Simulation summary

monoclinic Al₅NAs₂PSb (space group Cm, No. 8) by AM05 (remark: doubtful: it includes the strain energy of another functional's geometry) => energy of mixing from Al5NAs3Sb and Al5NP3Sb in the Cm structure -1.838 meV/atom